DFT results

## bare anatase TiO$_{2}$(101), reaction H2O → OH* + H* (dissociative adsorption), 1.16 nm² cell
r²SCAN+rVV10 results
H-O distance at the transition state (a bond that the reaction forms): 1.15 Å
O-Ti distance at the transition state (a bond that the reaction forms): 2.02 Å
H-O distance at the transition state (a bond that the reaction breaks): 1.35 Å
lower bound on the transition state's imaginary frequency: 839 cm-1